First-principles data

ζ-niobium(V) oxide, Ar interstitial defect by DD-RSH-CAM (remark: this charge state isn't settled) → distance from the Ar atom to its nearest neighbour, O (charge -2) 2.41 Å
4H-SiC in P63mc, Mg on Si's site next to vanadium (V, which isn't a vacancy) on Si's site, 4H polytype, charge 0, Cs symmetry by HSE06 at r²SCAN's lattice → mean distance from Mg to 4 C neighbours (for the defect's Mg, 96-site cell, one k-point) 2.106 Å
bilayer of GaSe-type Ga2SSe (Se-Ga-Ga-S from the bottom) on ZrS2 in AbC AccA stacking, sites labeled bottom to top, uppercase for anions and lowercase for cations, strained to the same lattice parameter by HSE06 on r²SCAN+rVV10 geometries (remark: not checked against measurements) → valence band maximum relative to the vacuum above (at 0.21 of the way from Γ to K) -6.556 eV, share of the valence band maximum on layer 1 from the bottom 9 %, share of the valence band maximum on layer 2 from the bottom 91 %, conduction band minimum relative to the vacuum above (at M) -5.295 eV, share of the conduction band minimum on layer 1 from the bottom 99 %, share of the conduction band minimum on layer 2 from the bottom 1 %
stack of ZrO2 (monoclinic, (010) orientation) between TiN(001) electrodes with its oxygen content raised by 5.5 atoms/nm², Zr atom (bonded to 6 O at 2.04 to 2.26 Å and 1 F at 2.21 Å; bonded to the added F; 3.4 Å into the monoclinic ZrO2(010) from the electrode's outer plane) at interstitial F (2.1 Å into the monoclinic ZrO2(010) from the electrode's outer plane) in a stack by r²SCAN ΔSCF (remark: atoms' shifts narrowly missed their lab check; one small model of the interface; includes a wider rearrangement of the stack; a final state screened by an electron from the metal, up to 1 eV under the poorly screened one; the oxide's binding energies are probably too high) → difference of the Zr 3d binding energy from that of gaseous ZrF4 (the solid's counted from the Fermi level, and the gas's from the vacuum level) -9.20 eV
Ge(111), with one H on each top Ge atom, etch step (*Ge)SiH2(OH) + HF(g) + H2O(g) → *GeH + H2O(g) + SiH2F(OH)(g) (HF breaking the last Si-Ge back bond, with H2O as the proton's relay), 1.25 nm² cell by HSE06-D3(BJ)//r²SCAN+rVV10 with a CCSD(T) cluster correction (remark: r2SCAN+rVV10 missed its lab check on barriers) → activation barrier (from the adsorbed state) 1.15 eV, transition-state energy (relative to the separated reactants) 0.35 eV, reverse barrier (from the adsorbed products) 1.87 eV
monoclinic zirconium dioxide in P21/c, defect pair of a La atom occupying a Zr lattice site and a N atom occupying an O lattice site, charge +1, spin 1/2, on the O site with 3 Zr at a mean 2.09 Å, about C1 symmetry, nucleus: Zr with 6 O at 2.06 to 2.29 Å and 1 N at 2.31 Å, 2.31 Å from the atom with the most spin by HSE (remark: the isotropic part lacks core polarization) → axial ⁹¹Zr hyperfine coupling b (A∥ = a + 2b) 0.66 MHz
amorphous Al2O3 on bixbyite In2O3(001), Al atom (bonded to 1 F at 1.73 Å and 4 O at 1.80 to 1.96 Å; bonded to the added F; 1.7 Å into the amorphous Al2O3 from the interface) at an O vacancy with added F (charge +1; 1.4 Å into the amorphous Al2O3 from the interface) in a stack by HSE06 ΔSCF (remark: atoms' shifts narrowly missed their lab check; one small model of the interface; the frozen core made Al's shifts 12% off in test molecules) → core-level Al 2p binding-energy shift (relative to the mean line inside the amorphous Al2O3 without the defect) 0.43 eV
germanium nitride (Ge3N4) in P63/m, β-Si3N4 structure, uniaxial tensile stress along [2-1-10] by RPBE (remark: the same calculation in r2SCAN missed its lab check; the crystal gives way abruptly) → ideal tensile strength (first peak of the true stress) 31.3 GPa
C in Fd-3m, B on C's site next to O on C's site, charge 0, spin 1/2, about Cs symmetry, nucleus: C with 4 C at 1.48 to 1.55 Å, 1.48 Å from the atom with the most spin by r²SCAN on HSE06 geometries (remark: in a test radical the isotropic part was over 25% off the all-electron value) → isotropic ¹³C hyperfine coupling a -28.4 MHz, axial ¹³C hyperfine coupling b (A∥ = a + 2b) 1.07 MHz
zirconium disilicide (ZrSi2) in Cmcm, Sn interstitial defect by optB86b-vdW on r²SCAN geometries (remark: not checked against measurements; it pushes an atom of Si off its site) → solution energy (against bulk Sn) 3.92 eV
O interstitial near the Si(001) interface with Al2O3, 0.6 Å into the Si from interface 2, the lower (001) face of Si against Al2O3, bonded to 2 Si at charge 0, bonded to 2 Al at charge -2 by HSE (remark: one site in one model; one charge is only metastable; not converged with the cell's size; its depth differs with its charge; this method missed its lab check) → transition level above valence band of Si (0/-1) 2.09 eV, transition level below conduction band of Si (0/-1) -0.97 eV, transition level above valence band of amorphous Al2O3 (0/-1) 5.52 eV, transition level below conduction band of amorphous Al2O3 (0/-1) -0.08 eV, transition level above valence band of Si (0/-2) 1.33 eV, transition level below conduction band of Si (0/-2) -0.20 eV
amorphous mixed oxide of indium, gallium and zinc in the atomic proportions 2:1:2, Ga atom (bonded to 4 O; 3.30 Å from the defect) at an O vacancy with one H 2.9 Å away (charge -1; as H on metal; the missing O was bonded to 2 Ga and 1 Zn; the metals nearest to the vacant site are In at 2.1 Å, In at 2.1 Å, Zn at 2.2 Å, Zn at 3.3 Å and Ga at 3.4 Å) by r²SCAN (remark: such values missed their lab check; a learned potential made the glass; it may ionize in a larger cell; metals trap two of the electrons, and in HSE06 such forms are almost never as stable as charge +1; includes a lasting rearrangement of the glass) → quadrupole coupling C_Q of ⁷¹Ga -19.4 MHz, field-gradient asymmetry η 0.28
Al substituting for Mo at the coincidence interface of tetragonal MoSi2(110) with Ru(0001), Γ = 1/1.24 atoms/nm², 7:19 interface supercell, twisted by 4.2°, Ru lattice strained 1.6% and 1.3% by r²SCAN (remark: not checked against measurements; an idealized interface, with no sites tried inside the Ru; a lower structure may exist; a lower, rearranged form isn't counted; the conductor would break within itself first) → free-surface segregation energy from a substitutional site in bulk MoSi2 (negative if bound) (solute on the Ru fracture surface) -2.94 eV
single F atom on free-standing nanoporous graphene (one hexagon of six C atoms removed, 6 pore-edge atoms substituted by O), TS geometry for crossing the membrane by r²SCAN+rVV10 (remark: an electronic state is unsure; the spin state depends on the k-mesh) → net spin moment 0.19 μB
a-Ga-Zn-O (cation ratio Ga:Zn = 1:1), O atom (bonded to 1 Ga and 2 Zn at 1.81 to 2.01 Å), quenched structure 4, no defects by HSE06 on r²SCAN geometries (remark: such values missed their lab check; a learned potential made the glass) → quadrupole coupling C_Q of ¹⁷O 5.10 MHz
hydroxylated rutile SnO2(110) with terminal OH at 4.7 nm⁻² and bridging OH at 4.7 nm⁻², reaction O-H* + TiCl4 → O-TiCl3* + HCl (first ligand exchange), A = 1.29 nm² per surface cell by RPBE//r²SCAN+rVV10 (remark: r2SCAN+rVV10 missed its lab check on barriers; includes a rearrangement after desorption; sensitive to the slab's thickness; the saddle may be that of another motion) → overall barrier (largest rise from any state to a later one, desorption included) 0.80 eV